Simulation summary

According to r2SCAN+rVV10, initially bare rutile GeO2(110), after replacing 1.9 O per nm² by S (in-plane supercell area: 1.07 nm2) (remark: sensitive to the slab's thickness) has a nbb,broken per simulation cell of 0. According to LAK with a full core hole on r2SCAN geometries, an O atom (neighbours Ga at 1.97 Å (which has 6 O), In at 2.10 Å (5 O), In at 2.19 Å (6 O), In at 2.29 Å (6 O)) in amorphous In-Ga oxide (In:Ga = 3:1) (defect-free, quenched sample 7, 1 eV broadening, energy scale calibrated to ZnO's measured peak) (remark: not checked against measurements; a learned potential made the glass) has a σ_peak (O K-edge absorption, 1st of 2 peaks) of 1.10 Mb and an O K-edge absorption cross section at the 2nd of 2 peaks of 0.95 Mb. At the r2SCAN+rVV10 on r2SCAN geometries level, cleavage through a sheet of S on Rh sites in the (111) plane of Rh [Fm-3m] (4.0 S per nm² or 1 per 4 primitive cells of the plane, neutral cell, cut between atomic planes 2.19 Å apart) (remark: not checked against measurements; r2SCAN probably overstates the clean faces' magnetism) shows an energy per unit cross-sectional area to cleave into two relaxed surfaces of 4.20 J/m². According to harmonic transition-state theory on r2SCAN+rVV10//rev-vdW-DF2, the reaction Al(C2H5)(acac)* → Al(C2H5)* + acac* on Al/Cu-terminated η2-CuAl(001) (axes b < c < a) (acac: acetylacetonate) (remark: the same calculation in rev-vdW-DF2 missed its lab check on barriers) has a decadic logarithm of the forward rate coefficient in s⁻¹ at 200 °C of -5.7, a decadic logarithm of the forward rate coefficient in s⁻¹ at 300 °C of -2.0, a decadic logarithm of the forward rate coefficient in s⁻¹ at 400 °C of 0.6 and a log10 kb (s⁻¹ per site, unit coverages) at 300 °C of 8.0. At the LAK ΔSCF on r2SCAN geometries level, a Ga atom (neighbours O at 1.86, 1.96, 2.01 and 2.03 Å; H at 1.57 Å; nearest metal Ga at 2.90 Å; 1.57 Å from the defect) at an O vacancy with one H 2.6 Å away (charge -1; as H on metal; the missing O was bonded to 1 In and 2 Ga; the metals nearest to the vacant site are Ga at 1.4 Å, In at 1.9 Å, Ga at 2.1 Å, Zn at 3.1 Å and Ga at 3.4 Å) in a-In–Ga–Zn–O with cation ratio In:Ga:Zn = 1:4:1 (remark: not checked against measurements; a learned potential made the glass; metals trap two of the electrons, and in HSE06 such forms are almost never as stable as charge +1; without the cell's charged background, about 0.2 eV higher per unit of positive charge) shows a Ga 2p BE shift vs. mean Ga BE of the defect-free film of -0.76 eV. According to HSE06, a Ge_Al-V_Al pair in aluminum nitride (AlN) (charge 0, spin 1, about C1 symmetry, nucleus: Al with 4 N at 1.87 to 1.89 Å, 1.87 Å from the atom with the most spin, the higher in isotropic coupling's size of 2 such) (remark: the isotropic part lacks core polarization) has an isotropic component of the aluminum-27 hyperfine interaction of -14.5 MHz and an axial part b of the aluminum-27 hyperfine interaction (A∥ = A_iso + 2b) of 0.56 MHz. At the PBE0-D3(BJ)/SMD//B3LYP-D4 level, the oxidative attack of Br2 on the Ga–N bond of the GaCl2(H2O)–NH2 cluster model of GaN in water (3 extra explicit H2O, [etchant] = 1 M, multistep oxidation pathway) (remark: this method missed its lab check; a lower path may exist; rough, as its top isn't a saddle; the metal has fewer neighbors than in many solids, so may react far more easily than its film; the metal may hold too few waters; ωB97M-V's barriers on metals are below measured ones) shows a ΔG‡ at 25 °C (maximum rise in G from the reactants or any prior minimum) of 86.7 kJ/mol and a log10(k_Eyring/s⁻¹) per bond at 25 °C with 1 mol/L etchant of -2.4. At the PBEsol level, diffusion of the pair of substitutional Sn and a vacancy on Si sites along the (112)[1-10] symmetric tilt grain boundary in C11b MoSi2 (remark: not checked against measurements) shows a segregation energy of the defect from the MoSi2 lattice interior (negative = trapped at the boundary) of -3.27 eV. At the r²SCAN level, the pair of off-center substitutional F atoms on Ru sites in Ru [P63/mmc] (96-atom supercell, F–F distance 3.73 Å, site separation 3.79 Å, no common host neighbours, both F coordinated by 3 Ru) shows a distance of fluorine from its nominal lattice position (greatest of 2 distinct values) of 0.74 Å. According to ωB97M-V//ωB97X-D3(BJ), gaseous Pd(OH)(hfac)⁺ (cation of: (hexafluoroacetylacetonato)(hydroxo)palladium) has a ground state multiplicity M of 2. According to r2SCAN + T-matrix and Boltzmann transport, C on O's site in monoclinic ZrO2 [P21/c] (threefold O site, charge -2, no free-carrier scattering, 1e20 defects/cm³, averaged over directions) (remark: this method missed its lab check on dopants that give free carriers; the defect's scattering is probably a little low; the host's anharmonic force constants fit less well than usual) has a kL (T = 300 K, boundary scattering length 20 nm) of 4.75 W m-1 K-1, a kL (T = 300 K, boundary scattering length 100 nm) of 6.79 W m-1 K-1 and a kL (T = 300 K, boundary scattering length 1000 nm) of 8.79 W m-1 K-1. According to HSE06 on r2SCAN geometries, a Ga atom (neighbours O at 1.80, 1.84, 1.87 and 1.88 Å; nearest metal Ga at 2.93 Å; 2.28 Å from the defect) at interstitial H (charge +1; as a hydroxyl; nearest metals Ga at 2.3 Å, Ga at 2.4 Å, Ga at 2.6 Å, Ga at 3.3 Å and Ga at 3.3 Å) in a-Ga-Zn-O (cation ratio Ga:Zn = 2:1) (remark: such values missed their lab check; a learned potential made the glass) has a ⁷¹Ga quadrupolar coupling constant C_Q of -17.7 MHz and a ηQ of 0.81. According to CCSD(T)//ωB97X-D3(BJ), the gas-phase dissociation AlMe(acac) → AlMe + acac (acac: acetylacetonato) (remark: not checked against measurements) has a dissociation energy at 0 K of 4.01 eV. According to HSE06 on r2SCAN geometries, an O atom (bonded to 2 In and 2 Zn; 3.84 Å from the defect) at an O vacancy holding one H (charge +1; as H on metal; the missing O was bonded to 2 In and 2 Zn; nearest metals Zn at 1.9 Å, In at 2.1 Å, In at 2.2 Å, Zn at 2.7 Å and Zn at 3.4 Å) in a-In-Zn-O (cation ratio In:Zn = 1:2) (remark: such values missed their lab check; a learned potential made the glass; includes a lasting rearrangement of the glass) has a ¹⁷O QCC (C_Q) of 1.64 MHz. At the r2SCAN ΔSCF on r2SCAN+rVV10 geometries level, a C atom (bonded to O and Mo; one of 4 alike) of intact adsorbed Mo(CO)6 on bare Cu2O(111) (coverage 0.81 per nm²) (remark: not checked against measurements; another termination may be more stable; the surface is metastable, as it has a lower form; partly dissociated, with a bond stretched by over 18%; includes a rearrangement of the slab; a bond of the surface opens) shows an initial-state part of the C 1s shift (relative to C bonded to O and Mo in gaseous hexacarbonylmolybdenum) of 0.27 eV. At the B2GP-PLYP-D3(BJ)//ωB97X-D3(BJ) level, gaseous Nb(tBu)F4 (name: (tert-butyl)tetrafluoroniobium) (remark: not checked against measurements) shows a VIE of 9.98 eV, a vertical electron affinity (VEA) of 0.99 eV, an adiabatic EA of 1.60 eV and an E(neutral) − E(anion) at the anion's equilibrium geometry of 2.05 eV.